- AgRuF7 (space group P63mc): r²SCAN+rVV10 largest site-resolved magnetic moment 1.55 μB, net magnetization 0.00 T, ferromagnetic stabilization energy relative to the lowest competing magnetic order -44 meV per magnetic atom
- Ba3Sr15Ni2 (space group R3m): r²SCAN D_calc 2.92 g/cm³, cohesive energy 2.10 eV/atom, total DOS at the Fermi energy 0.83 per eV per atom